{"formula": "Al5PAs4", "sg": "R3m", "case": "(11-20) surface, 8.0 Å film", "xc": "HSE06", "electron affinity [eV]": 4.01}
{"formula": "(1 0 0) ordered ZnSe₀.₂Te₀.₈ surface", "sg": "Imm2, No. 44", "case": "4.2 Å thick film", "xc": "PBEsol", "electron affinity [eV]": 3.03}
{"formula": "(1 0 0) Na₂TeO₃ surface", "sg": "Pma2, No. 28", "case": "21.2 Å thick film", "xc": "HSE06@PBE", "electron affinity [eV]": 1.20}
{"formula": "(112̄0) ordered CdS₀.₅Se₀.₅ surface", "sg": "P3m1, No. 156", "case": "6.3 Å thick film", "xc": "LDA", "electron affinity [eV]": 4.20}
{"formula": "GaB2As3", "sg": "Imm2", "case": "(100) surface, 5.4 Å film", "xc": "PBE", "electron affinity [eV]": 5.25}
{"formula": "valentinite (Sb₂O₃)", "case": "(0 0 1) face, 5.4 Å thick film", "xc": "PBE", "electron affinity [eV]": 5.15}
{"formula": "ZrSSe", "sg": "P-3m1", "case": "sheet, 3 layers", "xc": "rSCAN", "remark": "doubtful", "electron affinity [eV]": 5.39}
{"formula": "(1 1 0) LaSO surface", "sg": "Cmce, No. 64", "case": "5.4 Å thick film", "xc": "HSE06+D3(BJ)", "electron affinity [eV]": 1.45}